Calculated properties

Formula  Space group  Method  Reflectivity for light of wavelength 450 nm [%]  Reflectivity for light of wavelength 550 nm [%]  Reflectivity for light of wavelength 633 nm [%]  Reflectivity for light of wavelength 650 nm [%]
Ti₅In₂Sb  I4/mmm  r²SCAN  50  53  58  58
Cu₂AuSi  Pmm2  r²SCAN  53  63  74  74
Dy₂Ni₂Sn  P4/mbm  r²SCAN  54  53  57  57
Ti₄CN₂  Cmcm  r²SCAN  46  53  56  57
Sc₄CS  Imma  r²SCAN  32  39  41  41
Mg₂PdZnGa  P2₁/m  r²SCAN  64  59  66  67
HfIr₂Zn  Fm3̄m  r²SCAN  36  57  64  64
Y3Mg2Pd3  P63/mcm  r²SCAN  43  60  61  61
LaPt  Cmcm  r²SCAN  46  42  40  39
LaRhPd₄  Cmmm  r²SCAN  57  58  60  60
La₂ScPd₄Al₃  P4̄m2  r²SCAN  43  55  58  59
RhPtCu  P3m1  r²SCAN  68  71  73  74
Zr₄AsP₂  Cmcm  r²SCAN  42  48  52  53
Hf₂WAl  P4/mmm  r²SCAN  51  49  49  49
LaYPt2Ga2  P-3m1  r²SCAN  36  43  54  56
La₄Ni₃Cu  Pmm2  r²SCAN  54  57  58  58
ScIrGa  P6̄2m  r²SCAN  54  41  48  53
ScHfPd₂Al₄  Amm2  r²SCAN  50  54  56  57
Nb₆RuIn  Pm3̄  r²SCAN  61  65  68  69
BaAgGe  Imm2  r²SCAN  52  49  49  49
LaHf4N6  Cmcm  r²SCAN  24  18  14  13
LaRhAu  P2₁/c  r²SCAN  48  51  52  52
Mn₂FeZn  P4mm  r²SCAN  53  52  62  63
Zr10Ga3Sb3  P-62m  r²SCAN  48  52  53  52